Computed values

r2SCAN predicts that the (010) surface of In2Te2S (space group Cc) has a surface energy σ of 0.30 J m⁻².

G0W0 with spin-orbit coupling gives ordered Mg0.2Zn0.8Te (space group P3m1) a computed band gap of 2.29 eV.

r2SCAN gives LiCa4In3 (space group R32) an average volume per atom of 28.3 Å³/atom.

HSE06 predicts that Ca2CdO3 (space group P-3m1) has a computed minimum vertical gap between the valence and conduction bands of 4.20 eV and a computed band-gap energy (incl. SOC) of 3.91 eV.